DFT results

Compound, Space group, Theory, Result
TlZnCrCl6, P312, r2SCAN+U+rVV10, zz component of the Tl electric-field-gradient tensor in its principal axis system -8.06 ×10²¹ V/m²; asymmetry parameter η of the Tl EFG tensor 0.00; zz component of the Zn electric-field-gradient tensor in its principal axis system 0.41 ×10²¹ V/m²; asymmetry parameter η of the Zn EFG tensor 0.02; absolute value of eQV_zz/h at the zinc nucleus 1.21 MHz; highest ν_NQR(Zn) 0.363 MHz
C6H7Cl2N, #2, r2SCAN+rVV10, Pugh ratio (K/G) 2.32; compressional wave velocity 4.08 km s⁻¹; v_t 2.13 km s⁻¹; average acoustic velocity 2.39 km s⁻¹; θ_Debye 325 K; theoretical minimum κ_L 0.97 W m-1 K-1